First-principles data

Within r2SCAN meta-GGA, a 2D In2S3 monolayer of the α-In2Se3 structure type (in a form with sixfold metals and the middle anion centred (AbCaB), on the polar form's lattice) (remark: not checked against measurements) is found to have an energy relative to the polar form of 77.23 meV per 5-atom cell.
a 2D Ga2S3 monolayer of the α-In2Se3 structure type (in a form that is polar, but stacked as AbBaC, on its own relaxed lattice) was studied in DFT (PBEsol) (remark: not checked against measurements), where its energy relative to the polar form equals 7.07 meV per 5-atom cell.
monolayer In2Se3 with the α-In2Se3-type structure (at +1% biaxial strain, in a form with sixfold metals and the middle anion moved along a lattice vector, on the polar form's lattice) was studied in r2SCAN meta-GGA (remark: not checked against measurements), where its energy relative to the polar form equals 79.74 meV per 5-atom cell.
a 2D Ga2Se3 monolayer of the α-In2Se3 structure type (in a form that is polar, but stacked as AbBaC, on its own relaxed lattice) was studied in r2SCAN+rVV10 (remark: not checked against measurements), where its energy relative to the polar form equals 8.23 meV per 5-atom cell.